bare Au(111) slab, surface Au atom (bonded to 2 H and 9 Au; 0.2 Å above the adsorbate-free surface's top heavy atom) beside the adsorbed product of the step H2 → H* + H* (H2 dissociates at a bond to H), at a coverage of 0.86/nm² | PBEsol ΔSCF on r2SCAN+rVV10 geometries (remark: the real surface's full reconstruction is left out; the product may have lower forms) | EB(Au 4f7/2) (EF = 0, calibrated to one experimental line): 84.01 eV | Au 4f7/2 core-level shift with respect to the substrate line: 0.07 eV